formula & space group & method & remark & enthalpy of formation [eV/atom] \\
\hline
cubic Sc$_4$Pt$_4$BiSb$_3$ & P$\bar{4}$3m & BEEF-vdW & - & -1.04 \\
orthorhombic InAlB$_2$Sb$_4$ & Pmm2 & PET-OMat-S (machine-learned potential) & - & 0.33 \\
orthorhombic OsCu$_5$ & Cmmm & r2SCAN & - & 0.28 \\
tetragonal Ag$_2$CuVTe$_4$ & P$\bar{4}$2m & OFR2 & - & -0.20 \\
orthorhombic In$_2$Ga$_2$AlAs$_5$ & Imm2 & HSE06 & - & -0.44 \\
trigonal Hf$_2$ZrWN$_4$ & P3m1 & RPA@r2SCAN & - & -1.26 \\
trigonal Ge$_2$NiF$_6$ & P$\bar{3}$ & LDA & doubtful: it includes the strain energy of another functional's geometry & -1.94 \\
Fr2Rb4IBr5 & C2/m & PBEsol & - & -1.80 \\
rhombohedral CdMg$_2$Zn$_2$Se$_5$ & R3m & PBEsol & - & -0.85 \\
Pb2CdSSe2 & P-3m1 & PBEsol & - & -0.52 \\
orthorhombic NbWMo$_2$Se$_8$ & Pmm2 & r2SCAN+D3(BJ) & - & -0.77 \\
monoclinic AgBa$_2$Br$_5$ & C2/c & LDA & doubtful: it includes the strain energy of another functional's geometry & -2.13 \\
tetragonal NbRu$_2$RhAl$_2$ & P4mm & SOGGA & - & -0.64 \\
tetragonal Au$_2$InGaSe$_4$ & I$\bar{4}$2m & HSE06 & - & -0.39 \\
OP$_{2}$TiZr & C2/m, no. 12 & r2SCAN & - & -1.70 \\
Ti3Si4C7 & R3m & AM05 & doubtful: it includes the strain energy of another functional's geometry & -0.12 \\
tetragonal ZnIn$_2$SnN$_4$ & I$\bar{4}$ & MACE-MPA-0+D3(BJ) (machine-learned potential) & - & -0.05 \\
LaPt2As2 & I4/mmm & PBEsol & - & -0.91 \\
orthorhombic La$_4$Ga$_2$Al$_4$SnGe & Imm2 & MACE-MPA-0 (machine-learned potential) & - & -0.64 \\
trigonal Mo$_5$S$_2$Se$_6$Te$_2$ & P3m1 & optB88-vdW & doubtful: it includes the strain energy of another functional's geometry & -0.42 \\
SnWS4 & Cm & LDA & - & -0.46 \\
rhombohedral ordered Ge$_{0.75}$Si$_{0.25}$O$_2$ & R$\bar{3}$ & LAK & doubtful: it includes the strain energy of another functional's geometry & -1.85 \\
orthorhombic ordered Ga$_{0.2}$Sc$_{0.8}$N & Imm2 & PET-OMat-S+D3(BJ) (machine-learned potential) & - & -1.49 \\
orthorhombic Pb$_3$MgSeTe$_3$ & Amm2 & PET-OMAD-S (machine-learned potential) & - & -0.51 \\